First-principles data

Q: What does r2SCAN give for the V_Si–He complex in cobalt disilicide (Fm-3m, #225) (He coordinated by 7 Si and 6 Co) (remark: not checked against measurements; a site further from the vacancy may bind it more)?
A: The interstitial He–vacancy binding energy without zero-point correction (positive = attractive) is 0.01 eV and the interstitial He–vacancy binding energy including zero-point energy (positive = attractive) is 0.02 eV.

Task: estimate the r2SCAN+rVV10 result for GaN, layered hexagonal, buckling suppressed by constraint, cation-site dopants Sr (25%) and Ti (25%) (relaxed lattice parameters and positions (zero stress), one Ga24Sr12Ti12N48 SQS, no configurational averaging) (remark: not checked against measurements).
Answer: lattice parameter a 3.568 Å and c-axis lattice parameter 4.847 Å

Q: What does PBE0-D3(BJ) on r2SCAN+rVV10 geometries give for the reaction Si-N + CH3OH → Si-OCH3 + H-N of one molecule with one Si-N bond in non-crystalline Si2N2O (one reaction site chosen for its low-lying saddle point, scissile bond 1.73 Å, target Si with a first shell of 1 O and 3 N, leaving N shared by 3 Si at 93° and 156° to the scissile bond) (remark: not checked against measurements; a learned potential made the glass; other bonds change too)?
A: The ΔE(free molecule + empty glass → pre-reaction complex) is -0.17 eV.

Task: estimate the PBEsol result for a 4-atom Zn cluster on the bare InP(110) surface (best structure from the search, no reaction with the substrate) (remark: the same calculation in r2SCAN+rVV10 missed its lab check; may include a change of the surface itself; the intact adatom is only metastable; the flat form isn't level).
Answer: energy required to detach a single atom from the cluster onto the bare surface as an isolated adatom -0.26 eV

Task: estimate the PBEsol result for polar orthorhombic (Pca21) Hf0.75Zr0.25O2 with Ca on 6.25% of the cation sites and compensating vacancies on 3.12% of the O sites (stress-free, one quasi-random Hf23Zr7Ca2O62 cell) (remark: not checked against measurements).
Answer: B_VRH 205 GPa and VRH shear modulus 97 GPa

Q: What does harmonic transition-state theory on optB88-vdW//rev-vdW-DF2 give for HCHO* → CH2* + O* on Mo(110) precovered with 8.9 Cl/nm² (supercell area of 1.12 nm²) (remark: the same calculation in rev-vdW-DF2 missed its lab check on clean surfaces' barriers; the layer rearranges into a higher form than its reference, and a lower one may exist)?
A: The 200 °C forward rate constant, log10(k/s⁻¹) is 7.8, the 300 °C forward rate constant, log10(k/s⁻¹) is 8.8, the 400 °C forward rate constant, log10(k/s⁻¹) is 9.4 and the log10 of the reverse rate constant in s⁻¹ at 300 °C, per site at unit coverages is -3.2.

Q: What does rev-vdW-DF2 give for the band of the torsion of CH3 bonded to N (3 modes per cell) at the reacting site after the step Hf(NMe2)4 → Hf(NMe2)3* + NMe2* on bare Al(111) surface (1.1 nm² surface cell) (remark: not checked against measurements; the product may have lower forms)?
A: The infrared band strength per cell for out-of-plane polarisation is 4.3 km/mol.

Task: estimate the LAK on r2SCAN geometries result for an O atom (neighbours In at 1.99 Å (which has 4 O), In at 2.15 Å (5 O), In at 2.21 Å (5 O); 1.94 Å from the defect) at an O vacancy (charge +2; the missing O was bonded to 3 In; nearest metals In at 1.9 Å, In at 2.0 Å, In at 2.2 Å, In at 3.7 Å and In at 3.9 Å) in amorphous In-Zn mixed oxide with a molar In-to-Zn ratio of 5:1 (remark: such values missed their lab check; a learned potential made the glass).
Answer: C_Q(¹⁷O) 6.12 MHz and electric-field-gradient (EFG) asymmetry η 0.17

Task: estimate the LAK on r2SCAN geometries result for ZnO (P63mc) with Ce on 2.08% of the Zn sites (8.8×10²⁰ cm⁻³) (periodic array of neutral dopants, at the undoped r2SCAN lattice, site symmetry m, no spin-orbit coupling) (remark: not checked against measurements; another form is close in energy, and other methods may prefer it; the relaxation didn't fully converge).
Answer: height of the Fermi level above the conduction band bottom for rigid-band doping of the pure crystal to the same free-electron density 1.024 eV and rigid-band DOS at E_F of the host at the same n-type carrier concentration 1.7e+21 per eV per cm³

Task: estimate the HSE06 result for an As vacancy with added Cl near the interface of Al2O3 on As-terminated In0.5Ga0.5As(001) (1.1 Å into the In0.5Ga0.5As from interface 1, the upper As-terminated (001) face of In0.5Ga0.5As against Al2O3) (remark: one site in one model; one charge is only metastable; the glass itself may hold the carrier; includes a wider rearrangement of the stack; its depth differs with its charge; this method missed its lab check).
Answer: defect transition level (+2/0) above E_V of In0.5Ga0.5As 0.65 eV

Q: What does LAK ΔSCF on r2SCAN geometries give for an O atom (of a hydroxyl; neighbours Ga at 1.85 Å (which has 4 O), In at 2.20 Å (6 O); H at 1.003 Å; 1.0 Å from the defect) at interstitial H (charge +1; as a hydroxyl; nearest metals Ga at 2.4 Å, Ga at 2.5 Å, In at 2.6 Å, Ga at 2.9 Å and In at 3.3 Å) in amorphous In-Ga mixed oxide with a molar In-to-Ga ratio of 1:2 (remark: a learned potential made the glass; includes a lasting rearrangement of the glass; without the cell's charged background, about 0.2 eV higher per unit of positive charge)?
A: The O 1s core-level shift (CLS) from the mean O binding energy in the pristine film is 0.76 eV.

Task: estimate the r2SCAN+rVV10 result for a gain peak (mostly the C-H stretch of CH3 bonded to N) in the infrared difference spectrum (after less before, reacting groups only, field normal to the surface, 20 cm-1 line width) of the step SiMe2(NMe2)2 → SiMe2(NMe2)* + NMe2* on m-HfO2(-111) surface without adsorbates (1.3 nm² surface cell) (remark: such values missed their lab check in r2SCAN+rVV10; the product may have lower forms).
Answer: harmonic frequency 3078 cm-1

Task: estimate the r2SCAN result for a Zn atom (bonded to 4 O; 2.16 Å from the defect) at an O vacancy with one H 4.2 Å away (charge -1; as H on metal; the missing O was bonded to 2 In and 1 Zn; the metals nearest to the vacant site are In at 1.6 Å, In at 1.8 Å, Zn at 2.2 Å, Zn at 2.6 Å and In at 3.4 Å) in low-density amorphous InGaZnO4 (5.24 g/cm³) (remark: such values missed their lab check; a learned potential made the glass; metals trap two of the electrons, and in HSE06 such forms are almost never as stable as charge +1; the sign means little, as η is near 1).
Answer: ⁶⁷Zn C_Q -19.6 MHz and electric-field-gradient (EFG) asymmetry η 0.97

Task: estimate the r2SCAN+rVV10 result for the band of the Si-Cl stretch of Cl bonded to Ir and Si (mixed with the symmetric Ir-Si stretch of SiH bonded to Cl and two Ir; the higher in wavenumber of 2 such; one mode per cell) at the reacting site before the step SiH2Cl* → SiH2* + Cl* (earlier: SiH2Cl2 dissociates at its bond to Cl) on bare Ir(111) surface (1.0 nm² surface cell) (remark: such values missed their lab check in r2SCAN+rVV10; one H had left the Si atom beforehand, which the equation doesn't show).
Answer: harmonic frequency 466 cm-1 and harmonic frequency of the deuterated isotopologue (D replacing H) 460 cm-1

Q: What does RPBE at r2SCAN's lattice give for the N(O)-P(Si) complex in hafnium silicate (I41/amd, #141) (charge 0, Cs symmetry, local vibrational mode: the highest of 2, mainly a stretch of P-N) (remark: its lab check passed, but had no case like this)?
A: The harmonic vibrational frequency is 1198 cm-1.

Task: estimate the HSE06 result for O interstitial near the amorphous ZrO2/amorphous Al2O3 interface (on the a-ZrO2 side, 5.3 Å from interface 1, bonds to Zr: 3 at charge +2, 3 at charge -2) (remark: one site in one model; a metastable level; its depth differs with its charge; this method missed its lab check; includes rebonding).
Answer: ΔQ (0/-1) 17.8 amu^½ Å

Q: What does HSE06-D3(BJ) on r2SCAN+rVV10 geometries give for parallel CdI2-type ZnBr2-on-SnSe2 bilayer in AbC BcA registry (site letters run upward, cations lowercase and anions uppercase, layers constrained to equal in-plane lattice constants) (remark: not checked against measurements)?
A: The ΔV (top vacuum − bottom vacuum) is 70.8 mV.

Q: What does r2SCAN give for an O atom (bonded to 4 In; 2.96 Å from the defect) at an O vacancy (charge 0; the missing O was bonded to 2 In and 2 Zn; nearest metals In at 1.7 Å, In at 2.0 Å, Zn at 2.1 Å, Zn at 2.5 Å and In at 3.6 Å) in amorphous In-Zn mixed oxide with a molar In-to-Zn ratio of 1:1 (remark: not checked against measurements; a learned potential made the glass; with the core hole its sign may differ)?
A: The initial-state ΔBE(O 1s) vs. the O mean in the defect-free film is 0.31 eV and the O 1s binding energy shift without final-state effects, relative to the same atom in the absence of the defect is 0.00 eV.

Task: estimate the LDA on r2SCAN+rVV10 geometries result for a shorted capacitor of polar (Pca21) Hf0.5Zr0.5O2 (001) between Ti-ended TiN(111) electrodes (8 cation planes thick, ordered alloy, rock-salt TiN strained to fit the film, abrupt single-domain model, polarization counted from cubic fluorite, with La in place of all the outermost cations and 1/2 O removed for each outermost cation at its top interface, polarized toward the top interface) (remark: not checked against measurements; sensitive to spin; the reference film became distorted at an interface).
Answer: change in electron barrier height at the top interface relative to the stoichiometric interface 0.50 eV

Task: estimate the LAK on r2SCAN geometries result for a Ga atom (bonded to 4 O; 3.14 Å from the defect) at interstitial H (charge +1; as a hydroxyl; nearest metals Ga at 2.3 Å, Ga at 2.6 Å, Ga at 2.7 Å, Ga at 3.1 Å and Ga at 3.3 Å) in amorphous Ga-Zn mixed oxide with a molar Ga-to-Zn ratio of 2:1 (remark: such values missed their lab check; a learned potential made the glass; includes a lasting rearrangement of the glass).
Answer: C_Q(⁷¹Ga) 16.8 MHz

Task: estimate the RPBE result for barium fluoride (Fm-3m, #225) (fluorite structure, (001)[110] shear, other stress components relaxed).
Answer: Cauchy shear stress at 1.4% shear strain 0.27 GPa, Cauchy shear stress at 3.5% shear strain 0.68 GPa, Cauchy shear stress at 7% shear strain 1.33 GPa, Cauchy shear stress at 10.5% shear strain 1.93 GPa, Cauchy shear stress at 14% shear strain 2.44 GPa and Cauchy shear stress at 17.5% shear strain 2.83 GPa

Task: estimate the r2SCAN-D4/SMD//B3LYP-D4 result for the aqueous cleavage of the Sc-N bond of Sc(OH)F(H2O)-NHSc(OH)2(H2O) (a cluster model of ScN) by H2O2 (keeping its O-O bond) (3 further explicit waters, etchant at 1 mol/L, an alternative to the lowest path found, a path on which the metal first binds the new group) (remark: this method missed its lab check; the metal has fewer neighbors than in many solids, so may react far more easily than its film; the metal may hold too few waters; ωB97M-V's barriers on metals are below measured ones; forms with a further bridge, which can be much lower, were left out).
Answer: ΔG‡ at 25 °C (maximum rise in G from the reactants or any prior minimum) 41.9 kJ/mol

Task: estimate the r2SCAN result for an O atom (bonded to 2 In and 1 Ga; 2.93 Å from the defect) at interstitial H (charge +1; as a hydroxyl; nearest metals Ga at 2.3 Å, Ga at 2.4 Å, Ga at 2.7 Å, Ga at 2.8 Å and In at 2.9 Å) in amorphous In-Ga mixed oxide with a molar In-to-Ga ratio of 1:1 (remark: not checked against measurements; a learned potential made the glass; without the cell's charged background, about 0.2 eV higher per unit of positive charge; with the core hole its sign may differ).
Answer: initial-state ΔBE(O 1s) vs. the O mean in the defect-free film 0.02 eV and O 1s binding energy shift without final-state effects, relative to the same atom in the absence of the defect 0.15 eV

Task: estimate the r2SCAN+rVV10 result for a surface O atom (bonded to Si, and to Ga of the adsorbate; 0.3 Å below the adsorbate-free surface's top heavy atom) beside the adsorbed product of the step O-GaEt2* + O3 → O-GaEt(OOOEt)* (earlier: GaEt3 binds at O-H and loses Et as C2H6) on silanol-terminated SiO2 (α-cristobalite, (101) face) with 4.9 single ≡Si–OH sites per nm² (at a coverage of 0.61/nm²) (remark: the product may have lower forms).
Answer: d(O–Si) 1.59 Å and O–Ga bond length to the adsorbate 1.82 Å

Q: What does r2SCAN-D4/SMD//B3LYP-D4 give for the aqueous cleavage of the Si-O bond of Si(OH)2-O in the ring Si(OH)2O(SiH2O)3 (a cluster model of SiO2) by HF2⁻ with NH4⁺ (associative reaction path, 1 M etchant as a preformed complex, 3 added explicit waters) (remark: this method missed its lab check)?
A: The G(reactant complex) − G(separated reactants) at 25 °C is 10.1 kJ/mol, the ΔG_TS1 referenced to the separate reactants (Si–F bond making and H transfer, T = 25 °C) is 37.5 kJ/mol, the ΔG(INT1, adduct) at 25 °C relative to separated reactants is 24.2 kJ/mol, the second-intermediate free energy referenced to the free reactants (adduct, 25 °C) is 37.6 kJ/mol, the G(TS3, Si-O breaking) − ΣG(isolated reactants) at 25 °C is 39.7 kJ/mol and the Gibbs free energy of the product complex relative to the separated reactants at 25 °C is 4.0 kJ/mol.

Task: estimate the r2SCAN result for the Rh(Nb) defect in ζ-niobium pentoxide (remark: the spin is unsure).
Answer: Rh site-projected magnetic moment inside the PAW augmentation sphere, defect charge +1 1.22 Bohr magnetons, Rh site-projected magnetic moment inside the PAW augmentation sphere, defect charge 0 0.95 Bohr magnetons and Rh site-projected magnetic moment inside the PAW augmentation sphere, defect charge -1 0.58 Bohr magnetons

Task: estimate the r2SCAN-D4/SMD//B3LYP-D4 result for aqueous acid attack by H3O⁺ on cluster-modeled SnO2 (Sn(OH)3-OSn(OH)3) with hydrolytic Sn-O bond rupture (4 extra explicit H2O, [etchant] = 1 M, hydrolysis pathway) (remark: this method missed its lab check; includes the metal's uptake of water; the metal may hold too few waters; forms with a further bridge, which can be much lower, were left out).
Answer: G(reactant complex) − G(separated reactants) at 25 °C -115.9 kJ/mol, Gibbs energy of the transition state relative to the separated reactants (Sn-O breaks and 2 H transfers, 25 °C) -75.5 kJ/mol and Gibbs free energy of the product complex relative to the separated reactants at 25 °C -102.3 kJ/mol

Q: What does LAK on r2SCAN geometries give for a Zn atom (bonded to 4 O at 1.92 to 2.11 Å) in amorphous multicomponent oxide with In, Ga and Zn cations in a mole ratio of 2:3:1 (quenched structure 8, no defects) (remark: such values missed their lab check; a learned potential made the glass)?
A: The ⁶⁷Zn C_Q is -23.5 MHz.

Q: What does HSE06 give for a Si atom (bonded to 4 Si at 2.35 to 2.56 Å; 3.5 Å from the defect's centre; 7.6 Å into the Si from the interface) at a Si vacancy (charge 0; 7.7 Å into the Si from the interface) in a stack of SiO2/Si(001) (biaxial strain: 1.5%, compressive) (remark: one small model of the interface)?
A: The IAO partial charge on Si in the ground state is 0.00 e.

Q: What does LAK on r2SCAN geometries give for a Ga atom (bonded to 4 O; 3.55 Å from the defect) at interstitial H (charge +1; as a hydroxyl; nearest metals In at 2.4 Å, Zn at 2.5 Å, In at 2.6 Å, In at 2.7 Å and In at 3.0 Å) in amorphous multicomponent oxide with In, Ga and Zn cations in a mole ratio of 5:1:6 (remark: such values missed their lab check; a learned potential made the glass; the sign means little, as η is near 1)?
A: The C_Q(⁷¹Ga) is 15.5 MHz.

Q: What does RPBE//rev-vdW-DF2 give for SiCl2* → SiCl* + Cl* on Si-terminated Mo3Si(110) with 14.8 Si/nm² preadsorbed (supercell area of 1.35 nm²) (remark: the surface itself rearranges; the layer rearranges into a higher form than its reference, and a lower one may exist; the layer has a lower arrangement that the search missed)?
A: The reverse E_a relative to isolated adsorbed products is 0.66 eV.

Task: estimate the HSE06 on r2SCAN geometries result for an O atom (bonded to 3 Ga; 3.99 Å from the defect) at interstitial H (charge +1; as a hydroxyl; nearest metals Ga at 2.5 Å, Ga at 2.6 Å, In at 2.8 Å, Ga at 2.8 Å and In at 2.9 Å) in amorphous In-Ga mixed oxide with a molar In-to-Ga ratio of 1:5 (remark: such values missed their lab check; a learned potential made the glass).
Answer: C_Q(¹⁷O) 6.83 MHz